First-principles data

Calculations on a neutral vacancy on the phosphorus sublattice (V_P) (site 3 of 6) in AlB7P6As2 in P3m1 (48-atom cell) with DFT-HSE06 yield a density of states within about 0.4 eV of the Fermi level of 0.145 states/eV per atom.